DFT results

MgCd5S6 (space group Cm, monoclinic), under biaxial strain of -2.4% in the (010) plane by r2SCAN+rVV10 => mean atomic volume 24.0 Å3/atom
Ca3RhC4 (space group C2/m, monoclinic) by HSEsol => mean density of states in a window of roughly ±0.2 eV centred on EF 0.153 states/eV per atom
KScS2 (space group R-3m) by SOGGA (remark: without LO-TO splitting) => maximum zone-center phonon frequency (no LO-TO splitting) 335 cm^-1
delta-titanium mononitride by r2SCAN meta-GGA (remark: doubtful: two programs disagree under PBEsol) => electrical resistivity at 300 K 16.9 μΩ·cm [experimental value: resistivity 25 μΩ cm (bulk)]
SiTiN2O (space group I4mm) by AM05 (remark: doubtful) => electron band mass 0.94 m_0
β-gallium(II) selenide, ε = +1.5% along [1-100], all other strain components zero by r2SCAN+D3(BJ) => minimum optical phonon frequency ω_min at the Γ point (imaginary modes negative) 16.91 cm^-1
Au3SbSeTe3 (space group R3m, rhombohedral) by HSE06 hybrid DFT => mean density of states in a window of roughly ±0.2 eV centred on EF 0.430 states/eV per atom
Hf2Zr3In (space group P4/mmm, tetragonal) by rSCAN => mean density of states in a window of roughly ±0.2 eV centred on EF 1.156 states/eV per atom
Ba2CN2F2 (space group P-3m1, trigonal), lattice fixed to that of Sr2CN2F2 by r2SCAN meta-GGA => calculated minimum direct energy gap 4.587 eV
Ag4Zn2InGa (space group Cmmm, orthorhombic) by HSE06 hybrid DFT => calculated band-gap energy 0.00 eV
Nb3W2V (space group P4/mmm) by HSE06 hybrid DFT (remark: without LO-TO splitting) => maximum zone-center phonon frequency (no LO-TO splitting) 254 cm^-1
AuCuF6 (space group R-3) by r2SCAN meta-GGA (remark: without LO-TO splitting) => maximum zone-center phonon frequency (no LO-TO splitting) 556 cm^-1
AuCu5Al2 (space group I4/mmm) by r2SCAN meta-GGA => ρab (phonon-limited, 300 K) 5.199 μΩ·cm, phonon-limited electrical resistivity ρc at 300 K 6.224 μΩ·cm, e-ph coupling constant 0.331, mean free path of electrons at 300 K 14.72 nm
InAl3Sb2As2 (space group R3m, rhombohedral) by DFT (PBEsol) => calculated band-gap energy 0.20 eV
dihafnium silicide (space group I4/mcm, tetragonal), uniaxial [110] strain of +2% by r2SCAN meta-GGA => mean density of states in a window of roughly ±0.2 eV centred on EF 0.332 states/eV per atom, E_strained − E_unstrained 5.392 meV/atom, uniaxial stress (tension positive) 4.632 GPa
In2GaAl3Sb6 (space group C222, orthorhombic) by evGW@r2SCAN => calculated band-gap energy 1.29 eV
SrMgAg2Zn2 (space group P-3m1, trigonal) by DFT (PBEsol) => minimum optical phonon frequency ω_min at the Γ point (imaginary modes negative) 63.33 cm^-1, ρab (phonon-limited, 300 K) 7.726 μΩ·cm, phonon-limited electrical resistivity ρc at 300 K 26.48 μΩ·cm, e-ph coupling constant 0.347, mean free path of electrons at 300 K 12.40 nm
Rb2TaMnF6 (space group Fm-3m, cubic) by SCAN+rVV10 => mean density of states in a window of roughly ±0.2 eV centred on EF 0.349 states/eV per atom, spin polarization near EF -99.49 %, largest atomic spin magnetic moment 4.503 μ_B
CsK2Cl3 (space group P-3m1, trigonal), lattice fixed to that of CsK2Br3 by PET-MAD-S 1.6+D3(BJ) (machine-learned potential) => minimum optical phonon frequency ω_min at the Γ point (imaginary modes negative) 44.74 cm^-1
PtCu2 (space group Fm-3m, cubic), lattice fixed to that of PtAl2 by HSE06 hybrid DFT => minimum optical phonon frequency ω_min at the Γ point (imaginary modes negative) 146.1 cm^-1
BaSrLaRuO6 (space group R3, rhombohedral), uniaxial [11-20] strain of +1.5% by HSE06 hybrid DFT (remark: not the ground state) => total magnetic moment per atom 0.30 Bohr magnetons per atom
CsTiO6Cl (space group P312, trigonal), under biaxial strain of +2.4% in the (0001) plane by r2SCAN meta-GGA => E_strained − E_unstrained 13.32 meV/atom, half-trace of the in-plane stress tensor (compression negative) 5.581 GPa
Zr2V2CN3 (space group Cmmm, orthorhombic) by HSE06 hybrid DFT (remark: without LO-TO splitting) => maximum zone-center phonon frequency (no LO-TO splitting) 751 cm^-1
pyrite-type ruthenium(IV) oxide by DFT (PBEsol) => e-ph coupling constant 0.253, mean free path of electrons at 300 K 8.181 nm